First-principles data

a-SiO₂ with an OH site density of 4.1 sites/nm², reaction O-H* + Ru(tmm)(CO)3 → O-Ru(CO)3(tmm·H)* (Ru(tmm)(CO)3 = tricarbonyl(trimethylenemethane)ruthenium) at a full inhibitor layer of (3-aminopropyl)triethoxysilane (bound by APTES + H* → SiC7H18NO2* + C2H6O; 1.4 per nm²), less one molecule per cell,, simulation cell cross-section 1.45 nm² by ωB97M-V//r²SCAN+rVV10 (remark: not checked against measurements; one patch of a glass that a learned potential made; the slab has a lower form) → reaction energy (from the separated reactants to the adsorbed products) -0.96 eV
amorphous InGaZnO₄ with a low mass density of 5.24 g cm⁻³, mean spectrum of 8 random O atoms, no defects, quench #4, broadening = 1 eV, energy calibrated to expt. ZnO peak by r²SCAN with a full core hole (remark: such values missed their lab check; a learned potential made the glass) → onset of the O K-edge absorption (where the cross-section reaches 0.25 Mb) 531.95 eV, centroid of the O K-edge absorption (over 528 to 548 eV) 538.51 eV, peak energy of the O K-edge absorption (the only peak) 534.1 eV